Calculated properties

a-(HfO$_{2}$)$_{0.644}$(La$_{2}$O$_{3}$)$_{0.13}$(SrO)$_{0.124}$(SiO$_{2}$)$_{0.102}$ | r²SCAN with HSE06's shift (remark: a learned potential made the glass) | computed Tauc gap: 5.57 eV | index of refraction (n) for 633 nm light: 1.976
a-(Al$_{2}$O$_{3}$)$_{0.258}$(HfO$_{2}$)$_{0.453}$(ZrO$_{2}$)$_{0.289}$ | r²SCAN (remark: a learned potential made the glass) | low-frequency dielectric constant: 15.6
amorphous Al91Hf9 oxynitride with 46% N | r²SCAN+rVV10 (remark: a learned potential made the glass) | gravimetric density: 3.931 g/cm³ | Young's modulus: 195 GPa | average coordination number of the cations: 4.40 | mean bond length: 1.884 angstrom | formation energy per atom: -2.34 eV per atom
a-SnO$_{2}$–In$_{2}$O$_{3}$–Ga$_{2}$O$_{3}$ (62.1 mol% SnO$_{2}$, 22.1 mol% In$_{2}$O$_{3}$, 15.9 mol% Ga$_{2}$O$_{3}$) | r²SCAN+rVV10 (remark: a learned potential made the glass) | gravimetric density: 6.436 g/cm³ | Young's modulus: 118 GPa | average coordination number of the cations: 5.54 | mean bond length: 2.065 angstrom | formation energy per atom: -1.81 eV per atom
a-Ge$_{10}$As$_{24}$Se$_{66}$ (at.%) | r²SCAN+rVV10 (remark: a learned potential made the glass) | gravimetric density: 4.263 g/cm³ | Young's modulus: 13.9 GPa | mean number of nearest neighbours: 2.45 | mean bond length: 2.405 angstrom | formation energy per atom: -0.0830 eV per atom
a-(Ta$_{2}$O$_{5}$)$_{0.399}$(HfO$_{2}$)$_{0.601}$ | r²SCAN+rVV10 (remark: a learned potential made the glass) | gravimetric density: 8.219 g/cm³ | Young's modulus: 115 GPa | average coordination number of the cations: 5.95 | mean bond length: 2.024 angstrom | formation energy per atom: -3.30 eV per atom
a-(SiO$_{2}$)$_{0.772}$(CaO)$_{0.169}$(Al$_{2}$O$_{3}$)$_{0.058}$ | r²SCAN with HSE06's shift (remark: a learned potential made the glass) | computed Tauc gap: 6.93 eV | index of refraction (n) for 633 nm light: 1.514
amorphous Ge34Te50Se16 | r²SCAN+rVV10 (remark: a learned potential made the glass) | gravimetric density: 5.149 g/cm³ | Young's modulus: 20.2 GPa | mean number of nearest neighbours: 2.69 | mean bond length: 2.602 angstrom | formation energy per atom: 0.000621 eV per atom
amorphous Si47H28C15O10 at 1.804 g/cm³ | r²SCAN+rVV10 (remark: a learned potential made the glass) | Young's modulus: 56.3 GPa | mean bond length: 2.117 angstrom | formation energy per atom: -0.251 eV per atom | hydrostatic pressure: -1.6 GPa
a-Sn$_{12}$Ge$_{21}$Se$_{67}$ (at.%) | r²SCAN with HSE06's shift (remark: a learned potential made the glass) | index of refraction (n) for 1550 nm light: 2.586
amorphous 49TiO₂–19.4Al₂O₃–21.9SiO₂–9.7Nb₂O₅ (mol%) | r²SCAN+rVV10 (remark: a learned potential made the glass) | gravimetric density: 3.545 g/cm³ | Young's modulus: 99.9 GPa | average coordination number of the cations: 4.92 | mean bond length: 1.854 angstrom | formation energy per atom: -3.12 eV per atom
Co$_{84}$Nb$_{16}$ metallic glass (at.%) | r²SCAN (remark: a learned potential made the glass) | gravimetric density: 8.901 g/cm³ | mean number of nearest neighbours: 12.5 | mean bond length: 2.576 angstrom | formation energy per atom: 0.0886 eV per atom
a-N$_{39}$B$_{38}$Si$_{23}$ (mass density 2.473 g cm⁻³) | r²SCAN+rVV10 (remark: a learned potential made the glass) | mean bond length: 1.700 angstrom | formation energy per atom: -0.597 eV per atom | hydrostatic pressure: 2.2 GPa
a-Si$_{0.6}$Al$_{0.4}$O$_{0.55}$N$_{0.83}$ | r²SCAN with HSE06's shift (remark: a learned potential made the glass) | computed Tauc gap: 4.99 eV | index of refraction (n) for 633 nm light: 1.875
a-HfO$_{2}$–TiO$_{2}$ (52 mol% HfO$_{2}$, 48 mol% TiO$_{2}$) | r²SCAN with HSE06's shift (remark: a learned potential made the glass) | computed Tauc gap: 4.16 eV | index of refraction (n) for 633 nm light: 2.271
a-Ga$_{17}$Ge$_{23}$Se$_{60}$ (at.%) | r²SCAN with HSE06's shift (remark: a learned potential made the glass; this method failed a lab check: Tauc gap, between like materials) | computed Tauc gap: 1.57 eV